{"compound": "CsAuF6 (cesium hexafluoroaurate)", "space_group": "R-3m, no. 166", "system": "under biaxial strain of -1% in the (0001) plane", "method": "PBEsol", "energy relative to the unstrained structure [meV atom⁻¹]": 0.359, "average of the two in-plane principal stresses (tension taken as positive) [GPa]": -0.315}
{"compound": "CsIn2", "space_group": "Imma, no. 74", "method": "r2SCAN", "density of states N(E) averaged over approximately E_F ± 0.2 eV [states/eV per atom]": 0.766}
{"compound": "ordered CdSe0.6Te0.4", "space_group": "Immm, no. 71", "method": "r2SCAN", "heat of formation [eV/atom]": -0.54}
{"compound": "Ra2LaAsO6", "space_group": "Fm-3m, no. 225", "method": "PBEsol", "heat of formation [eV/atom]": -2.56}
{"compound": "Sr2AuCu", "space_group": "Fm-3m, no. 225", "method": "SevenNet-l3i5 (machine-learned potential)", "bulk modulus [GPa]": 32}
{"compound": "ZrTiN2O", "space_group": "C2/m, no. 12", "method": "PBEsol", "harmonic average of the effective mass of holes over crystal directions [m0]": 0.344, "Voigt–Reuss–Hill shear modulus [GPa]": 98.02, "VRH Young's modulus [GPa]": 251.3, "highest Γ-point phonon frequency of the simulation cell [cm-1]": 664.9, "ν_H": 0.282, "polycrystalline longitudinal sound velocity [km/s]": 7.973}
{"compound": "Hf4AuC2S", "space_group": "P-6m2, no. 187", "method": "MACE-MPA-0 (machine-learned potential)", "bulk modulus [GPa]": 164}
{"compound": "SrAuP", "space_group": "P-6m2, no. 187", "method": "PET-OMAD-S (machine-learned potential)", "Voigt–Reuss–Hill shear modulus [GPa]": 36.53, "VRH Young's modulus [GPa]": 92.86, "single-crystal elastic constant C11 [GPa]": 146.2, "single-crystal elastic constant C12 [GPa]": 57.94, "single-crystal elastic constant C13 [GPa]": 36.04, "single-crystal elastic constant C33 [GPa]": 85.45}